{"formula": "iron monoxide", "sg": "No. 225", "case": "-1% biaxial strain parallel to (001)", "xc": "GGA-PBE", "net magnetization [μ_B/atom]": 2.00}
{"formula": "Mn3Co3Ni2", "sg": "P4mm", "xc": "DFT-LDA", "remark": "doubtful", "net magnetization [μ_B/atom]": 0.56}
{"formula": "LaCuCoGe2", "sg": "I-4m2", "xc": "RPBE", "net magnetization [μ_B/atom]": 0.22}
{"formula": "CrVAs2Cl2", "sg": "No. 187", "case": "ε_[11-20] = +1%, uniaxial", "xc": "DFT-LDA", "remark": "doubtful", "net magnetization [μ_B/atom]": 0.07}
{"formula": "Fe-Mn-Pt-Ni compound Fe3MnPtNi", "sg": "No. 99", "case": "-0.75% biaxial strain parallel to (001)", "xc": "r²SCAN", "net magnetization [μ_B/atom]": 2.07}
{"formula": "Fe2OSe", "sg": "No. 166", "xc": "r²SCAN", "remark": "not the ground state", "net magnetization [μ_B/atom]": 1.85}
{"formula": "H2MnO2", "case": "sheet, -1% biaxial strain in its plane", "xc": "GGA-PBEsol", "net magnetization [μ_B/atom]": 1.00}
{"formula": "KCoHf2F11", "sg": "C2/m", "xc": "r²SCAN", "net magnetization [μ_B/atom]": 0.20}
{"formula": "CdMnTe2", "sg": "Cmmm", "case": "-2% biaxial strain in the (100) plane", "xc": "GGA-PBE", "net magnetization [μ_B/atom]": 0.01}
{"formula": "Ba4AlFeNb2O12", "sg": "No. 38", "xc": "vdW-DF-cx", "net magnetization [μ_B/atom]": 0.25}
{"formula": "cubic LaCoO3", "sg": "Pm-3m", "case": "at 2.5 GPa", "xc": "r2SCAN+rVV10", "remark": "doubtful", "net magnetization [μ_B/atom]": 0.31, "measured": "LaCoO3 (perovskite, pseudocubic): saturation moment per atom = 0.7 μB (10 K, per Co, at 25 kOe in plane; epitaxial film, tensile-strained on SrTiO3/Si(100), SQUID magnetometry)"}
{"formula": "layered LiNiO2", "sg": "R-3m", "xc": "GGA-PBEsol", "net magnetization [μ_B/atom]": 0.25}
{"formula": "iron palladium", "sg": "No. 166", "case": "collinear AFM, moments changing sign from one (0001) plane to the next", "xc": "GGA-PBEsol", "net magnetization [μ_B/atom]": 0.00, "measured": "FePd (disordered fcc, Fm-3m): saturation moment per atom = 1.5 μB (298 K, atomically disordered)"}
{"formula": "CdMnAsCl", "sg": "P-6m2", "xc": "LAK", "net magnetization [μ_B/atom]": 1.25}
{"formula": "Nb-Cu-Co compound Nb2CuCo", "sg": "No. 123", "case": "ε_[110] = -3%, uniaxial", "xc": "GGA-PBE", "net magnetization [μ_B/atom]": 0.00}
{"formula": "Fe-Co-Pd compound Fe4Co5Pd", "sg": "No. 65", "xc": "GGA-PBE", "net magnetization [μ_B/atom]": 1.94}
{"formula": "Fe-Co compound Fe4Co", "sg": "No. 166", "xc": "GGA-PBEsol", "net magnetization [μ_B/atom]": 2.35}
{"formula": "HfVSn2S8 (hafnium vanadium tin sulfide)", "sg": "No. 12", "case": "cell parameters taken from TiVSn2S8", "xc": "HSE", "net magnetization [μ_B/atom]": 0.08}
{"formula": "HfTi2TaO8 (hafnium titanium tantalum oxide)", "sg": "No. 44", "case": "cell parameters taken from HfTi2VO8", "xc": "HSE", "net magnetization [μ_B/atom]": 0.08}
{"formula": "VH2", "sg": "Fm-3m", "case": "on the lattice of TiH2", "xc": "GGA-PBEsol", "net magnetization [μ_B/atom]": 0.00}
{"formula": "HoSb", "sg": "Fm-3m", "case": "on the lattice of HoBi", "xc": "GGA-PBEsol", "net magnetization [μ_B/atom]": 1.88}
{"formula": "Ti-Ir-Co-Al compound TiIrCoAl", "sg": "No. 47", "xc": "LAK", "net magnetization [μ_B/atom]": 0.25}
{"formula": "pyrochlore gadolinium stannate", "case": "-4.5% biaxial strain parallel to (001)", "xc": "GGA-PBE", "net magnetization [μ_B/atom]": 1.27}
{"formula": "Mo3ReS5Se3", "sg": "No. 156", "case": "-0.8% biaxial strain parallel to (0001)", "xc": "PBE+D3(BJ)", "net magnetization [μ_B/atom]": 0.04}